| Formula | Symmetry | Case | Functional | Remark | log10 of the equilibrium defect concentration per lattice site at 400 °C in the stoichiometric crystal | log10 of the equilibrium defect concentration per lattice site at 400 °C with 0.2 at.% excess Si | log10 of the equilibrium defect concentration per lattice site at 400 °C with 0.2 at.% excess W |
|---|---|---|---|---|---|---|---|
| W5Si3 | I4/mcm | W on Si's site paired with interstitial Si, lowest such form found | PBEsol + dilute-defect thermodynamics with r²SCAN vibrations | not checked against measurements | -34.8 | -37.0 | -33.7 |